We ran r²SCAN+D3(BJ) on a sheet of W2S2SeTe (space group Cm) (1 layer) and found that its harmonic mean of the directional hole effective masses is 0.443 m0.

We ran HSE03 on an iron-on-vanadium substitution (Fe_V) (next to 3 Ge and 7 Si) in Ge3 Mo2 Si5 V2 (space group Amm2) (1-in-6 replacement) and found that its density of states within about 0.4 eV of the Fermi energy is 0.260 states/eV per atom.

When W2MoSe4Te2 (space group Cm) is calculated with rev-vdW-DF2, the harmonic mean of the directional hole effective masses is 1.047 m0.

When the (0001) face of hexagonal YH3O3 (3.5 Å thick layer) is calculated with SCAN, the VBM depth below vacuum is 6.21 eV.

We ran r2SCAN on a carbon-on-nitrogen substitution (C_N) (next to 1 Ti and 5 Zr) in N4 Ti1 Zr3 (space group I4/mmm) (1-in-16 replacement) and found that its density of states within about 0.4 eV of the Fermi energy is 0.376 states/eV per atom.

We ran r2SCAN on the (100) face of Mo1 Nb8 V2 (space group C2/m) (15.1 Å thick layer) and found that its density of states within about 0.2 eV of the Fermi energy is 1.274 states/eV per atom.

When a neutral Hg-on-S antisite (next to 3 Cd and 1 Hg) in Cd7HgS2Se6 (space group P3m1) (32-atom cell, from the pure elements) is calculated with r²SCAN+D3(BJ) (remark: doubtful: it includes the strain energy of another functional's geometry), the E_form is 3.48 eV.

We ran r2SCAN on Ir1 Ni2 Pd3 (space group Amm2) and found that its magnetic moment per atom is 0.63 μB per atom.